DFT results

When an arsenic–fluorine defect pair (As_Si–F_O) in α-quartz silicon(IV) oxide (charge -1, spin 1/2, about C1 symmetry, nucleus: O with 2 Si at 1.61 Å, 3.53 Å from the atom with the most spin) is calculated with r²SCAN on HSE06 geometries (remark: this charge is never the stable one), the quadrupole coupling eQVzz/h of ¹⁷O is -5.33 MHz and the net spin on the atom (in its Voronoi cell) is 0.016 electrons.
When a native silicon interstitial (Si_i) in zinc-blende Si0.5Ge0.5 [No. 216] (ordered compound, not a random alloy, M_tot(q = +1) = 1 μB, M_tot(q = 0) = 0 μB) is calculated with r2SCAN (remark: one charge is never the lowest (negative U); one vibration describes it poorly; the carrier changes its orbital on the way; one charge would lose its carrier to a band; from an extrapolated curve; such barriers missed their lab check, and real ones can be far lower), the Marcus capture barrier (electron capture at charge +1) is 0.16 eV and the Marcus capture barrier (hole capture at charge 0) is 0.10 eV.
When a Ga vacancy near the interface of Al2O3 on GaN(0001) (depth 4.2 Å in GaN, interface 2 = N-polar (000-1) GaN meeting Al2O3, 4 N nearest neighbours) is calculated with HISS (remark: one site in one model; shallow levels aren't counted; the defect moves or rebonds away from this site; includes a wider rearrangement of the stack), the stable charge with the Fermi level at the VBM of GaN is 4 e and the stable charge with the Fermi level at the CBM of GaN is -3 e.
We ran transition-state theory on r²SCAN+rVV10 on (cyclopentadienyl)tris(dimethylamido)hafnium adsorbed on bare Mo(110) (1.12 nm² cell, gas at 10 Pa) and found that its log10 of the equilibrium fractional coverage by the intact molecule, ignoring reactions (250 °C) is 0.0.
We ran r2SCAN on an O atom (bonded to 1 Ga and 3 Zn; 3.00 Å from the defect) at interstitial H (charge -1; as H on metal; nearest metals Ga at 1.6 Å, Zn at 1.9 Å, Zn at 2.6 Å, Ga at 2.7 Å and Ga at 3.1 Å) in amorphous oxide with a metal composition of In:Ga:Zn = 1:3:6 (remark: not checked against measurements; a learned potential made the glass; usually not the lowest form at this charge; without the cell's charged background, about 0.2 eV higher per unit of positive charge; with the core hole its sign may differ) and found that its initial-state O 1s binding-energy shift (relative to its element's mean in the defect-free film) is 0.16 eV and its initial-state O 1s binding-energy shift (relative to the same atom without the defect) is 0.06 eV.
When O on N's site next to O on N's site in wurtzite AlN [P63mc] (in its lowest form at each charge) is calculated with HSE06 (remark: the pair may not be bound; not checked against measurements), the transition level above valence band (+2/0) is 4.27 eV, the pressure coefficient of the transition level's height above the valence band (+2/0) is 19 meV/GPa and the pressure coefficient of the transition level's depth below the conduction band (+2/0) is 24 meV/GPa.
We ran r2SCAN on β-Ga2O3 (C2/m) with substitutional Ta_Ga at a concentration of 1.6×10²¹ cm⁻³ (4.17% of Ga sites) (charge-neutral periodic doping, site bonded to 6 oxygen atoms, cell fixed to the undoped r2SCAN lattice, no spin-orbit interaction) (remark: not checked against measurements) and found that its mean energy of the second-lowest majority-spin Ta d level in the conduction band (above the valence band edge) is 4.77 eV, its bottom of the second-lowest majority-spin Ta d level in the conduction band (above the valence band edge) is 4.61 eV, its top of the second-lowest majority-spin Ta d level in the conduction band (above the valence band edge) is 5.00 eV, its filling of the second-lowest majority-spin Ta d level in the conduction band is 0.0 % and its share on Ta of the second-lowest majority-spin Ta d level in the conduction band is 69 %.
We ran HSE06 on r²SCAN geometries on a Ga atom (bonded to 5 O; 3.56 Å from the defect) at an O vacancy holding one H (charge +1; as H on metal; the missing O was bonded to 3 Ga; nearest metals Ga at 1.7 Å, Ga at 1.9 Å, Ga at 2.5 Å, Ga at 3.1 Å and Ga at 3.5 Å) in Ga2O3 (amorphous) (remark: such values missed their lab check; a learned potential made the glass) and found that its quadrupole coupling C_Q of ⁷¹Ga is -12.8 MHz.
When the reaction SiClF2(a) → SiClF(a) + F(a) on PtSi(011), Si termination, b < a < c axis convention is calculated with harmonic transition-state theory on optB88-vdW//rev-vdW-DF2 (remark: the same calculation in rev-vdW-DF2 missed its lab check on barriers), the log10 of the forward rate constant in s⁻¹ (200 °C) is 5.8, the log10 of the forward rate constant in s⁻¹ (300 °C) is 7.0, the log10 of the forward rate constant in s⁻¹ (400 °C) is 7.8 and the log10 of the backward rate constant in s⁻¹ (300 °C, per site at unit coverages) is 5.7.
When the gas-phase reaction Si(NHEt)(NMe2)3 → Si(NH2)(NMe2)3 + C2H4 is calculated with r²SCAN-D4//PBE0-D3(BJ) (remark: not checked against measurements), the reaction enthalpy at 298 K is 73.2 kJ/mol.
We ran r²SCAN with HSE06 band edges on a phosphorus interstitial (P_i) in ordered Hf0.5Zr0.5O2 [No. 65] (remark: a lower state may be missing; a further charge may be stable) and found that its highest stable charge is 5 e and its lowest stable charge is -5 e.
When the aqueous cleavage of the Si-N bond of SiF3-NHSiH3 (a cluster model of silicon nitride) by F⁻ with NH4⁺ (3 further explicit waters, etchant at 1 mol/L, its parts already together, associative path) is calculated with ωB97M-V/SMD//B3LYP-D4 (remark: this method missed its lab check; ωB97M-V's Si-N barriers are far below those from measured etch rates), the Gibbs energy barrier at 25 °C (largest rise from the reactants or any minimum reached first) is 37.3 kJ/mol and the log10 of the Eyring rate per bond in s⁻¹ (25 °C, 1 mol/L of preassociated etchant) is 6.3.
When the reactant complex of the gas-phase reaction Hf(N(CH3)2)4 + cyclo[NHSiH2NHSiH2] → Hf(cyclo[NSiH2NHSiH2])(N(CH3)2)3 + HN(CH3)2 (singlet; second reactant: a molecular model of a silazane ring of two Si; surface modeled: silicon nitride) is calculated with PBE0-D3(BJ)//ωB97X-D3(BJ) (remark: not checked against measurements; a structure keeps a stray imaginary mode), the enthalpy at 298 K relative to the separated reactants is -77.4 kJ/mol.
We ran r²SCAN+rVV10//rev-vdW-DF2 on the reaction PtCl2(CO)2(g) + H2(g) → Pt(s) + 2 CO(g) + 2 HCl(g) (remark: this method missed its lab check, putting depositions too far uphill) and found that its electronic reaction energy is 1.17 eV, its reaction free energy with each gas at 1 bar (200 °C) is -0.27 eV, its reaction free energy with each gas at 1 bar (300 °C) is -0.55 eV and its reaction free energy with each gas at 1 bar (400 °C) is -0.82 eV.
When an O atom (bonded to 1 In, 1 Ga and 1 Zn; 3.25 Å from the defect) at an O vacancy (charge +2; the missing O was bonded to 1 In, 1 Ga and 1 Zn; nearest metals Ga at 2.1 Å, Zn at 2.1 Å, In at 2.3 Å, In at 3.7 Å and In at 3.8 Å) in amorphous In-Ga-Zn oxide (In:Ga:Zn = 2:1:1) is calculated with r2SCAN (remark: not checked against measurements; a learned potential made the glass; without the cell's charged background, about 0.2 eV higher per unit of positive charge; with the core hole its sign may differ), the initial-state O 1s binding-energy shift (relative to its element's mean in the defect-free film) is 0.05 eV and the initial-state O 1s binding-energy shift (relative to the same atom without the defect) is 0.12 eV.
We ran scalar-relativistic r²SCAN on an isolated pair of neutral Mn and Ni atoms (lowest electronic state found, positive if the Ni end is positive) and found that its dipole moment (0.25 Å apart) is 0.23 D, its dipole moment (0.3 Å apart) is -0.38 D, its dipole moment (0.35 Å apart) is -1.84 D, its dipole moment (0.4 Å apart) is -3.12 D, its dipole moment (0.45 Å apart) is -1.75 D and its dipole moment (0.5 Å apart) is -1.32 D.
We ran LAK + Landauer transport on O interstitial at the asymmetric Σ75 (3 -4 0)/(2 -11 10) grain boundary in bcc W (52.2°) (site no. 106 of 117 in order of increasing energy from a machine-learning potential, 0.66 solutes per nm²) (remark: the same calculation in r2SCAN missed its lab check on pure metals' clean boundaries; it moved off that site as it relaxed) and found that its specific resistance added to the clean boundary's is 0.040 fΩ m², its specific resistance is 2.04 fΩ m², its mean electron reflection probability (incident from the (3 -4 0) grain) is 59.3 %, its mean electron reflection probability (incident from the (2 -11 10) grain) is 59.0 % and its Landauer conductance per area is 0.2895 ×10¹⁵ S/m².
We ran BEEF-vdW on rescaled rev-vdW-DF2 geometries on a single I-for-Si substitution 0.6 Å beneath the terminating Ni layer of δ-Ni2Si(100) (shortest axis b, longest axis c, iodine relaxes out of the lattice site) (remark: the same calculation in rev-vdW-DF2 missed its lab check on pure metals; reference state: a host atom moved far off its site) and found that its segregation energy (from the like site 3.5 Å deep, negative if this site is favored) is -3.88 eV.
When random substitution of niobium by aluminum in Al3Nb (niobium trialuminide) [No. 139] (DO22 structure, 6.2 defects/100 lattice sites = 25% of Nb positions) is calculated with PBEsol, the root-mean-square displacement of the atoms from their lattice sites is 0.07 Å and the largest principal strain against the perfect crystal at equal volume (in any cell, uncertain by up to 2 points) is 2.1 %.
When an isolated neutral Ti–Ag atom pair (best candidate found for the electronic ground state) is calculated with scalar-relativistic r²SCAN, the highest occupied orbital energy (1.2 Å apart) is -3.44 eV, the highest occupied orbital energy (1.3 Å apart) is -3.35 eV, the highest occupied orbital energy (1.4 Å apart) is -3.45 eV, the highest occupied orbital energy (1.5 Å apart) is -3.45 eV, the highest occupied orbital energy (1.6 Å apart) is -3.39 eV and the highest occupied orbital energy (1.8 Å apart) is -3.64 eV.
When an In atom (bonded to 5 O; to 6 O without the defect; 3.96 Å from the defect) at interstitial H (charge -1; as a hydroxyl; nearest metals Zn at 2.4 Å, Ga at 2.4 Å, Ga at 2.8 Å, Ga at 3.4 Å and Ga at 3.6 Å) in amorphous InGaZnO4 (cooled at 270 K/ps) is calculated with r2SCAN (remark: such values missed their lab check, which had only other elements; a learned potential made the glass; metals trap two of the electrons, and in HSE06 such forms are almost never as stable as charge +1; includes a lasting rearrangement of the glass), the quadrupole coupling C_Q of ¹¹⁵In is 201 MHz and the field-gradient asymmetry η is 0.11.
When the reaction C2H5* → CH3CH* + H* on Ni/Si-terminated NiSi(010) (axes b < a < c) is calculated with optB88-vdW//rev-vdW-DF2 (remark: not checked against measurements), the reaction energy (each species adsorbed separately) is -0.05 eV.
When wurtzite GaN with 16.7% In on the cation sublattice (film orientation (0001), -1% biaxial strain, Ga40In8N48 simulation cell, one quasi-random structure) is calculated with PBEsol (remark: not checked against measurements), the longitudinal sound speed along c at open circuit is 7.58 km/s.
When gaseous WCl5(OMe2)⁻ (triplet, anion of: pentachloro(dimethyl ether)tungsten) is calculated with PBE0-D3(BJ)//ωB97X-D3(BJ) (remark: the singlet is spin-contaminated, so the true gap is probably about twice this), the electronic energy of the singlet relative to the triplet is 0.34 eV.